We ran DFT-PBE on the (001) surface of RuNiGeSi (space group P21/m) (19.4 Å film) and found that its γ_surf is 1.47 J m-2.

We ran WC on CuPt3 (space group Pmmm, orthorhombic) and found that its mean density of states in a window of roughly ±0.2 eV centred on E_F is 1.388 states/eV per atom.

When the Mg5O6Zn(100) surface (space group C2/m, monoclinic) (t_film = 6.4 Å) is calculated with DFT-PBEsol (remark: doubtful: it includes the strain energy of another functional's geometry), the γ_surf is 1.07 J m-2.

We ran DFT-PBEsol on a two-dimensional structure of SSeZr and found that its a is 3.686 angstrom, its avg. NN distance r_NN is 2.588 angstrom, its separation of the outermost nuclei along the surface normal is 3.021 angstrom and its S–neighbour distance averaged over the 3 closest atoms is 2.541 angstrom.

We ran DFT-PBE on the Al3CoTi2(110) surface (space group P4mm, tetragonal) (t_film = 8.2 Å) and found that its mean density of states in a window of roughly ±0.2 eV centred on E_F is 0.878 states/eV per atom.

We ran DFT (LDA) on C12GePb2Si9 (space group P3m1, trigonal) (remark: doubtful: it includes the strain energy of another functional's geometry) and found that its ΔH_mix relative to PbSi3C4 (P-43m) and GeSi3C4 (P-43m) is 6.362 meV per atom.

We ran DFT-PBE on the O4SiSn(100) surface (space group P-421m, tetragonal) (t_film = 9.1 Å) and found that its γ_surf is 0.72 J m-2.

We ran DFT-PBEsol on GeO8Sn3 (space group I-42m, tetragonal) and found that its volume is 10.8 Å³ per atom.

We ran DFT-PBE on the anti-CdI2-type tantalum hemicarbide(10-10) surface (t_film = 8.0 Å) and found that its E_vac − E_F is 3.71 eV.

When a neutral P self-interstitial in In2PSb (space group R3m, rhombohedral) (relative to the pure elements, supercell of 28 atoms) is calculated with WC (remark: doubtful: it includes the strain energy of another functional's geometry), the formation energy E_f is 2.02 eV.

When the (11-20) surface of CrP (space group P63/mmc) (4.5 Å film) is calculated with DFT (LDA) (remark: doubtful), the E_vac − E_F is 4.82 eV.

When a two-dimensional structure of Cd2Cl6Zn (space group C2/m, monoclinic) (2 ML) is calculated with PBEsol+D3(BJ), the conduction-band effective mass is 0.39 mₑ.

When a neutral Cu self-interstitial in Cu (copper) (space group I4/mmm, tetragonal) (-0.8% biaxial strain in the (001) plane, 27-atom supercell) is calculated with DFT-PBE, the maximum change in position of a host atom is 0.348 angstrom.

We ran DFT-PBEsol on AlHf4N12VZr6 (space group C2, monoclinic) (remark: doubtful) and found that its highest spin moment of any atom is 1.027 μB.

We ran DFT-PBEsol on CSiV2 (space group R-3m, rhombohedral) and found that its mean density of states in a window of roughly ±0.2 eV centred on E_F is 0.971 states/eV per atom and its average Fermi velocity is 2.861 10⁵ m/s.

When a (001)-oriented surface of hydrophilite (calcium chloride) (t_film = 8.2 Å) is calculated with DFT-PBEsol, the CBM depth below vacuum is 1.96 eV.

When Cl3I3Ti2 (space group Pm, monoclinic) is calculated with HSEsol, the highest spin moment of any atom is 0.000 μB.

When AlAs3GaIn (space group P1, triclinic) is calculated with GFN1-xTB (tight binding), the polycrystalline transverse sound velocity is 2.035 km/s and the θ_D^el is 235.9 K.

We ran DFT-PBE on MnP-type PtGe (space group Pnma) and found that its mean density of states in a window of roughly ±0.4 eV centred on E_F is 0.267 states/eV per atom.

When a two-dimensional structure of C (carbon) (space group R-3m, rhombohedral) (4 ML) is calculated with DFT (LDA), the energy of cleavage is 0.21 J m-2.

When a Cd dopant on an Al site (12-fold site) in Al2CuIr (space group Cmme, orthorhombic) ((010) biaxial strain ε_∥ = +1.2% (ordered-cell indexing), 1 of 16 sublattice sites) is calculated with DFT-PBEsol, the mean density of states in a window of roughly ±0.4 eV centred on E_F is 0.089 states/eV per atom.

We ran HSEsol on the brookite titanium dioxide(010) surface (space group Pbca, orthorhombic) (t_film = 9.3 Å) and found that its theoretical min. direct gap is 4.061 eV. Experimentally, bulk TiO2 (brookite, Pbca) has a band gap of 3.2 eV (approximate).

When F substituting for O (next to 2 Ta and 1 W) in WTaO4 (space group P-421m) (1 in 16) is calculated with r2SCAN+rVV10, the mean density of states in a window of roughly ±0.4 eV centred on E_F is 0.322 states/eV per atom.

When the theta-tantalum nitride(11-20) surface (space group P-6m2, hexagonal) (t_film = 8.8 Å) is calculated with rev-vdW-DF2 (remark: doubtful: it includes the strain energy of another functional's geometry), the γ_surf is 3.54 J m-2.